Calculations on an In atom (neighbours O at 2.09, 2.17, 2.19, 2.20 and 2.20 Å; nearest metal Zn at 2.89 Å; 2.5 Å from the defect) at an O vacancy (charge +2; the missing O was bonded to 2 In and 1 Ga; nearest metals Ga at 2.4 Å, In at 2.5 Å, In at 2.5 Å, Ga at 3.0 Å and Zn at 3.1 Å) in amorphous InGaZnO4 with DFT (r2SCAN) (remark: not checked against measurements; a learned potential made the glass; without the cell's charged background, about 0.2 eV higher per unit of positive charge; with the core hole its sign may differ) yield an initial-state ΔBE(In 1s) vs. the In mean in the defect-free film of 0.49 eV and an In 1s binding energy shift in the initial-state approximation, relative to the same atom without the defect of 0.55 eV.